Mg2SeI2 (space group P-3m1) by PET-OMAD-S+D3(BJ) (machine-learned potential) → isotropic shear modulus μ (Hill approximation) 23.64 GPa, E_Hill 58.06 GPa, ν_VRH 0.228
triclinic ordered In0.5Ga0.5BAs2 (space group P1, no. 1), (010) face, d_slab = 5.5 Å by BEEF-vdW (remark: doubtful: it includes the strain energy of another functional's geometry) → surface formation energy 0.57 J/m²
cubic Mg-Pd-Ga compound MgPd2Ga (space group Fm-3m, no. 225), (110) face, d_slab = 8.7 Å by BLYP (remark: doubtful: it includes the strain energy of another functional's geometry) → surface formation energy 0.61 J/m²
orthorhombic Sc2InAl3N6 (scandium indium aluminum nitride) (space group Pmm2, no. 25), Hg substitutional on Al (site 3 of 3), 1 out of 12 by DFT (r2SCAN) → total magnetization of the cell 1 μ_B, maximum local spin moment 0.172 μ_B